## Cu2GaO8Pb3SiTl [P-1, triclinic]
r2SCAN+U results
volume: 17.4 Å^3/atom

## scandium zirconate [R3, rhombohedral]
r2SCAN meta-GGA results
net magnetization: 0.00 Bohr magnetons per atom

## AsTa2 [P4/nmm, tetragonal]
r2SCAN+rVV10 results
shear modulus: 85 GPa
E: 212 GPa

## Cu3In6SiTe13Tl [P1, triclinic], (01-1) surface
r2SCAN meta-GGA results
remark: may be polar
surface energy σ: 0.31 J/m2

## CaMgO6Te2 [P21/c, monoclinic], temperature: 300
r2SCAN meta-GGA results
lattice thermal conductivity along the c axis at 300 K (BTE, r2SCAN): 4.48 W/m-K

## AlB2CoO6 [P21/c, monoclinic]
DD-r2SCANH results
minimum direct energy gap less the fundamental gap with the dielectric-dependent hybrid DD-r²SCANH: 0.14 eV

## Ag2Mg3Sr [P6/mmm, hexagonal]
r2SCAN meta-GGA results
shear modulus: 21 GPa
E: 54 GPa

## La2OSb [P4/nmm, tetragonal]
Eliashberg theory (on r2SCAN's linear response, with PBEsol's spin-orbit correction) results
Sommerfeld constant from r2SCAN with any spin-orbit coupling correction included: 7.61 mJ/(mol K²)
Tc (anisotropic Eliashberg, r2SCAN, any SOC correction included): 0.7 K
λep: 0.44
isotropic Migdal–Eliashberg critical temperature: 0.5 K
London magnetic penetration depth of the defect-free crystal (r2SCAN plus any SOC correction): 74 nm
ξ0 (clean limit, r2SCAN + any SOC correction): 904 nm

## Cu3ScGa2O6 [C2/m]
r2SCAN+U results
net magnetization: 0.00 Bohr magnetons per atom

## BeMn [Pm-3m, cubic]
DFT (PBEsol) results
volume: 9.6 Å^3/atom

## F4LiOW [P4/n, tetragonal]
r2SCAN+U results
calculated direct gap Eg^dir: 2.13 eV

## B2Rh3 [R-3c, rhombohedral]
r2SCAN meta-GGA results
incompressibility: 237 GPa